First-principles data

crystal & symmetry & method & result & expt. \\
\hline
delta-SnAu & P63/mmc & PBEsol & elastic stiffness constant C13 65.83 GPa; elastic stiffness constant C33 168.7 GPa; elastic stiffness constant C44 28.15 GPa; polycrystalline Poisson's ratio ν (Hill average) 0.381; longitudinal wave speed cL in a polycrystal 3.233 km s⁻¹; transverse wave speed cT in a polycrystalline solid 1.417 km s⁻¹ & Poisson's ratio 0.3 (δ, polycrystal, resonance) \\
Fe₂Ba₂OSe₂F₂ & No. 139 & r2SCAN & elastic stiffness constant C13 48.03 GPa; elastic stiffness constant C33 82.37 GPa; elastic stiffness constant C44 41.14 GPa; largest single-site spin moment (m_max) 3.468 μB; polycrystalline Poisson's ratio ν (Hill average) 0.284; longitudinal wave speed cL in a polycrystal 4.537 km s⁻¹ & - \\
Ni₃CoV₂ & No. 123 & r2SCAN & elastic stiffness constant C13 172.6 GPa; elastic stiffness constant C33 350.7 GPa; elastic stiffness constant C44 138.2 GPa; largest single-site spin moment (m_max) 2.039 μB; polycrystalline Poisson's ratio ν (Hill average) 0.335; longitudinal wave speed cL in a polycrystal 6.118 km s⁻¹ & - \\
MnTa₂ & No. 139 & r2SCAN & elastic stiffness constant C13 158.1 GPa; elastic stiffness constant C33 378.0 GPa; elastic stiffness constant C44 103.5 GPa; polycrystalline Poisson's ratio ν (Hill average) 0.296; longitudinal wave speed cL in a polycrystal 5.080 km s⁻¹; transverse wave speed cT in a polycrystalline solid 2.737 km s⁻¹ & - \\
TiCaN₂O₈ & No. 147 & r2SCAN & elastic stiffness constant C13 50.19 GPa; elastic stiffness constant C33 114.3 GPa; elastic stiffness constant C44 44.51 GPa; polycrystalline Poisson's ratio ν (Hill average) 0.239; longitudinal wave speed cL in a polycrystal 6.631 km s⁻¹; transverse wave speed cT in a polycrystalline solid 3.881 km s⁻¹ & - \\
NbTiLaO₆ & No. 163 & HSE06 & elastic stiffness constant C13 96.13 GPa; elastic stiffness constant C33 179.7 GPa; elastic stiffness constant C44 54.59 GPa; polycrystalline Poisson's ratio ν (Hill average) 0.327; longitudinal wave speed cL in a polycrystal 6.689 km s⁻¹; transverse wave speed cT in a polycrystalline solid 3.390 km s⁻¹ & - \\
SnCsSb & No. 186 & r2SCAN & elastic stiffness constant C13 13.63 GPa; elastic stiffness constant C33 38.05 GPa; elastic stiffness constant C44 14.97 GPa; polycrystalline Poisson's ratio ν (Hill average) 0.255; longitudinal wave speed cL in a polycrystal 2.861 km s⁻¹; transverse wave speed cT in a polycrystalline solid 1.641 km s⁻¹ & - \\
RhCsS₂ & No. 160 & HSE06 & elastic stiffness constant C13 36.07 GPa; elastic stiffness constant C33 110.4 GPa; elastic stiffness constant C44 29.64 GPa; polycrystalline Poisson's ratio ν (Hill average) 0.267; longitudinal wave speed cL in a polycrystal 4.648 km s⁻¹; transverse wave speed cT in a polycrystalline solid 2.622 km s⁻¹ & - \\